crystal	case	method	remark	gas-phase electronic part of the Gibbs energy barrier at 25 °C [kJ/mol]	continuum solvation part of the Gibbs energy barrier at 25 °C [kJ/mol]	zero-point part of the Gibbs energy barrier at 25 °C [kJ/mol]	thermal enthalpy part of the Gibbs energy barrier at 25 °C [kJ/mol]	entropic (-TΔS) part of the Gibbs energy barrier at 25 °C [kJ/mol]
H3PO4-assisted hydrolysis of the Si–O bond in Si(OH)3-OAl(OH)2(H2O) (aluminum silicate cluster model) in aqueous solution	plus 3 explicit H2O, etchant conc. 1 M, proceeding associatively	ωB97M-V/SMD//B3LYP-D4	this method missed its lab check; the metal has fewer neighbors than in many solids, so may react far more easily than its film; the metal may hold too few waters; forms with a further bridge, which can be much lower, were left out	169.6	-98.2	-1.4	-3.5	7.6
the aqueous cleavage of the Si-Si bond of SiH2-Si on an edge of a ten-atom cage cut from silicon and capped with H, as on a (100) face (a cluster model of silicon) by OH⁻	3 further explicit waters, etchant at 1 mol/L, associative path	ωB97M-V/SMD//B3LYP-D4	this method missed its lab check	-101.0	81.4	11.7	-2.5	60.7
oxidation of the Si-H bond in the SiGe cluster model Si(GeH3)2(OH)-H by aqueous peracetic acid	with 3 extra water molecules treated explicitly, 1 mol L⁻¹ etchant, oxidation via a multistep mechanism	ωB97M-V/SMD//B3LYP-D4	this method missed its lab check	71.1	-23.1	-0.5	1.0	53.1
the aqueous cleavage of the Y-O bond of YF2(H2O)-OY(OH)2(H2O) (a cluster model of Y2O3) by HF2⁻	3 further explicit waters, etchant at 1 mol/L, a path on which the metal first binds the new group	ωB97M-V/SMD//B3LYP-D4	this method missed its lab check; rough, as its top isn't a saddle; the metal has fewer neighbors than in many solids, so may react far more easily than its film; the metal may hold too few waters; ωB97M-V's barriers on metals are below measured ones; forms with a further bridge, which can be much lower, were left out	-26.3	67.9	-0.1	-0.5	-0.8
HF2⁻ attack on Zn(OH)(H2O)2–OGa(OH)2(H2O) with Zn–O bond rupture in water (molecular model of indium, gallium, zinc or tin oxides such as IGZO or ITO)	explicit solvation by 3 further H2O, 1 mol dm⁻³ etchant, mechanism in which the metal first coordinates the new ligand	ωB97M-V/SMD//B3LYP-D4	this method missed its lab check; the metal has fewer neighbors than in many solids, so may react far more easily than its film; the metal may hold too few waters; ωB97M-V's barriers on metals are below measured ones; forms with a further bridge, which can be much lower, were left out	32.6	-23.6	1.5	-2.2	5.2
Si-O bond breaking by F⁻(aq) in SiO2 modeled as a Si(OH)3-OSiH3 cluster	no further explicit waters, etchant at 1 mol/L, associative path	ωB97M-V/SMD//B3LYP-D4	this method missed its lab check; with so few waters the separated reactants lie too high, so the etchant seems too reactive	14.0	37.1	-6.0	-0.1	-1.4
the aqueous cleavage of the Si-Cl bond of SiH2(SiH3)-Cl (a cluster model of silicon after a halogen's etch) by water	3 further explicit waters, in pure water, associative path	ωB97M-V/SMD//B3LYP-D4	this method missed its lab check; rough, as its top isn't a saddle	-13.5	-1.3	1.7	3.5	33.2
combined attack of H3PO4(aq) and H3O⁺(aq) that cleaves the Si–N bond in silicon nitride modeled as the cluster Si(NH2)3-NH2	with 3 extra water molecules treated explicitly, 1 mol L⁻¹ preassembled etchant, via an associative pathway	ωB97M-V/SMD//B3LYP-D4	this method missed its lab check; probably overstates the barrier, as another protonated group would leave first; ωB97M-V's Si-N barriers are far below those from measured etch rates	77.5	8.4	-3.2	-0.3	0.0
the aqueous cleavage of the Si-O bond of Si(CH3)3-OSiH3 (a cluster model of a low-k organosilicate) by water (helped by acetic acid)	3 further explicit waters, etchant at 1 mol/L, direct path with no adduct	ωB97M-V/SMD//B3LYP-D4	this method missed its lab check	96.6	-43.2	-1.6	3.4	46.0
Si-Si scission by HF2⁻(aq) (Si model cluster: Si(SiH3)3-SiH3)	plus 3 explicit H2O, etchant conc. 1 M, proceeding associatively	ωB97M-V/SMD//B3LYP-D4	this method missed its lab check	27.5	48.3	0.1	2.2	52.0
the aqueous cleavage of the Ge-N bond of Ge(OH)3-NHGe(OH)3 (a cluster model of the oxidised surface of a nitride of Ge) by water	3 further explicit waters, in pure water, associative path	ωB97M-V/SMD//B3LYP-D4	this method missed its lab check	2.6	-4.8	14.4	-4.6	55.3
Si–O bond cleavage in Si(OSiH3)F2-OSiH3 (a cluster model of SiO2) by H3PO4 together with H3O⁺ in aqueous solution	with 3 extra water molecules treated explicitly, 1 mol L⁻¹ preassembled etchant, via an associative pathway	ωB97M-V/SMD//B3LYP-D4	this method missed its lab check	-23.8	18.9	6.2	-1.7	62.2
Si–O bond cleavage in Si(OSiH3)2F-OSiH3 (a cluster model of SiO2) by NH3 in aqueous solution	plus 3 explicit H2O, etchant conc. 1 M, proceeding associatively	ωB97M-V/SMD//B3LYP-D4	this method missed its lab check	6.5	-14.5	12.0	-13.1	87.6
Ga–N bond cleavage in Ga(OH)2(H2O)-NHGa(OH)2(H2O) (a cluster model of GaN) by H2SO4 in aqueous solution	with 3 extra waters treated explicitly, 1 mol L⁻¹ preassembled etchant, metal first coordinates the incoming group	ωB97M-V/SMD//B3LYP-D4	this method missed its lab check; the metal has fewer neighbors than in many solids, so may react far more easily than its film; the metal may hold too few waters; ωB97M-V's barriers on metals are below measured ones; forms with a further bridge, which can be much lower, were left out	3.0	73.1	-8.3	2.2	-5.1
the aqueous cleavage of the Si-O bond of Si(OH)2F-OSiH3 (a cluster model of SiO2) by HF with H3O⁺	3 further explicit waters, etchant at 1 mol/L, its parts already together, associative path	ωB97M-V/SMD//B3LYP-D4	this method missed its lab check	15.8	-35.4	16.1	-1.9	58.5